Computed values

[r2SCAN] an extra O atom in amorphous MoN, in one cell, at the highest saddle of the easiest endless path, with nearby atoms Mo 1.99, Mo 2.11, Mo 2.12, Mo 2.17 Å away (remark: a learned potential made the glass): partial charge on oxygen from Bader analysis = -1.17 e, approximate V̄_O per atom = 8.6 Å³, change in the cell's magnetic moment on adding O = 1.05 μB, largest displacement of any host atom (here N) = 1.58 Å
[r2SCAN] α-quartz SiO2, defect pair of carbon on the silicon site and an interstitial hydrogen atom (C(Si)–H(i)), charge -1, atom: O with 1 Si at 1.55 Å, 1.7 Å from the defect: ground-state q_Bader(O) = -1.54 e, Δq_Bader(O) relative to the pristine bulk = 0.08 e
[r²SCAN on r²SCAN+rVV10 geometries] OH-terminated amorphous HfO2 (6.7 OH nm⁻²), surface O atom (bonded to 2 Hf, and to Mo of the adsorbate; 1.7 Å below the adsorbate-free surface's top heavy atom) beside intact adsorbed MoOCl4, adsorbate coverage of 0.84 per nm² (remark: one small patch, and a learned potential made the glass; at best metastable, as a reacted form is lower; a bond of the surface opens): Bader atomic charge q(O) in the electronic ground state = -1.09 e, Bader charge of O with the core hole (hole charge included) = -0.74 e
[r2SCAN] monoclinic ZrO2 (No. 14), defect pair of a missing oxygen atom and an interstitial hydrogen atom (V(O)–H(i)), charge -1, on the O site with 4 Zr at 2.15 to 2.27 Å, atom: O with 4 Zr at 2.12 to 2.29 Å, 2.3 Å from the defect: ground-state q_Bader(O) = -1.36 e, Δq_Bader(O) relative to the pristine bulk = 0.00 e
[r²SCAN on r²SCAN+rVV10 geometries] OH-terminated amorphous Al2O3 (7.2 OH nm⁻²), O atom (bonded to C and Ti, and to Al of the surface) of intact adsorbed Ti(OMe)4, adsorbate coverage of 0.90 per nm² (remark: one small patch, and a learned potential made the glass; the surface is metastable, as it has a lower form): Bader atomic charge q(O) in the electronic ground state = -1.29 e, Bader charge of O with the core hole (hole charge included) = -0.77 e, Bader electrons gained by the adsorbate upon core-hole creation (overestimates the charge transfer) = 0.13
[r2SCAN] monoclinic InGaZnO4 (No. 10), defect pair of gallium on the zinc site and magnesium on the zinc site (GaZn–MgZn), Ga and Zn ordered in rows, charge +1, atom: O with 3 Ga at 1.86 to 2.37 Å and 1 Mg at 1.99 Å, 1.9 Å from the defect: ground-state q_Bader(O) = -1.38 e, Δq_Bader(O) relative to the pristine bulk = -0.08 e
[r²SCAN on r²SCAN+rVV10 geometries] pristine p(2×2)-reconstructed Si(100) with buckled dimers, O atom (in ClMoO2; bonded to Mo, and to Si of the surface) of the adsorbed product of the step MoO2Cl2 → MoO2Cl* + Cl*, adsorbate coverage of 0.85 per nm² (remark: the product may have lower forms): Bader atomic charge q(O) in the electronic ground state = -1.35 e
[r2SCAN] amorphous HfO2 between W(110) electrodes with 6.2 more O per nm², O atom (bonded to 4 Hf at 2.09 to 2.26 Å; 3.6 Å into the amorphous HfO2 from the electrode's outer plane) in a stack (remark: one small model of the interface; the stack has a lower, rebuilt form): net atomic charge of O from Bader analysis of the ground state = -1.33 e, core-hole-induced increase in on-site electron occupation for bands within about 1 eV of E_F = 0.00
[r²SCAN on r²SCAN+rVV10 geometries] TiN(111) covered by 2/3 ML O + 1/3 ML OH, both on the N sites that continue the bulk lattice, O atom (bonded to O, and to Ti of the surface; accepting an H bond from O; one of 2 alike) of intact adsorbed O3, adsorbate coverage of 1.08 per nm² (remark: an idealized termination; at best metastable, as a reacted form is lower; a bond of the surface opens): Bader atomic charge q(O) in the electronic ground state = -0.51 e, Bader charge of O with the core hole (hole charge included) = -0.42 e, Bader electrons gained by the adsorbate upon core-hole creation (overestimates the charge transfer) = 0.88
[r2SCAN] hexagonal La2O3 (No. 164), silicon on the lanthanum site (SiLa), charge state -1: 2-atom average of the O net atomic charge (Bader) at 1.7 Å from the defect center = -1.55 e, O Bader charge (one atom, 1.8 Å from the defect center) = -1.55 e, 4-atom average of the La net atomic charge (Bader) at 3.3 Å from the defect center = 2.07 e, O Bader charge (one atom, 3.4 Å from the defect center) = -1.40 e, mean Bader charge on the 2 O atoms in the lower-valued of 2 groups at 3.5 Å from the defect centre = -1.38 e, Bader charge on a single O atom at 3.5 Å from the defect centre, the higher of 2 distinct values there = -1.33 e
[r2SCAN] amorphous HfO2 sandwiched between TiN(001) electrodes, added O atom (bonded to 1 Ti at 1.89 Å and 2 Hf at 2.00 to 2.05 Å; 1.7 Å into the amorphous HfO2 from the electrode's outer plane) at interstitial O (1.7 Å into the amorphous HfO2 from the electrode's outer plane) in a stack (remark: one small model of the interface; the stack has a lower, rebuilt form; includes a wider rearrangement of the stack; atoms move off their sites): net atomic charge of O from Bader analysis of the ground state = -1.27 e, core-hole-induced increase in on-site electron occupation for bands within about 1 eV of E_F = 0.00
[r²SCAN on r²SCAN+rVV10 geometries] fluorinated wurtzite ZnO(0001), with 5.6 bridging F per nm², surface O atom (bonded to 4 Zn; 2.0 Å below the surface's top heavy atom; one of 6 alike) (remark: the slab has an unscreened polarization field): Bader atomic charge q(O) in the electronic ground state = -1.27 e, Bader charge of O with the core hole (hole charge included) = -0.80 e
[r²SCAN on r²SCAN+rVV10 geometries] bare RuAl(110) surface, O atom (bonded to H and O) of intact adsorbed H2O2, adsorbate coverage of 1.00 per nm² (remark: at best metastable, as a reacted form is lower): Bader atomic charge q(O) in the electronic ground state = -0.61 e, Bader charge of O with the core hole (hole charge included) = -0.54 e, Bader electrons gained by the adsorbate upon core-hole creation (overestimates the charge transfer) = 0.86
[r2SCAN] 4H-SiC, defect pair of phosphorus on the silicon site and an interstitial oxygen atom (P(Si)–O(i)), 4H polytype, charge +1, on the Si site with 4 C at 1.88 to 1.89 Å and the C site with 4 Si at 1.88 to 1.90 Å, atom: O with 1 C at 1.40 Å and 2 Si at 1.61 to 2.01 Å, part of the defect: ground-state q_Bader(O) = -1.47 e
[r2SCAN] rutile GeO2 (P42/mnm), Al on Ge's site, charge -1, atom: O with 2 Ge at 1.85 to 1.86 Å and 1 Al at 1.88 Å, 1.9 Å from the defect: ground-state q_Bader(O) = -1.39 e, Δq_Bader(O) relative to the pristine bulk = -0.10 e
[r²SCAN on r²SCAN+rVV10 geometries] clean W(110), O atom (bonded to C, and to 3 W of the surface) of intact adsorbed acetone, adsorbate coverage of 0.88 per nm²: Bader atomic charge q(O) in the electronic ground state = -1.14 e, Bader charge of O with the core hole (hole charge included) = -0.75 e, Bader electrons gained by the adsorbate upon core-hole creation (overestimates the charge transfer) = 0.62
[r2SCAN] amorphous ZrO2 sandwiched between TiN(001) electrodes, O atom (bonded to 3 Zr at 2.06 to 2.21 Å; 4.3 Å into the amorphous ZrO2 from the electrode's outer plane) in a stack (remark: one small model of the interface; the stack has a lower, rebuilt form): net atomic charge of O from Bader analysis of the ground state = -1.35 e, core-hole-induced increase in on-site electron occupation for bands within about 1 eV of E_F = 0.00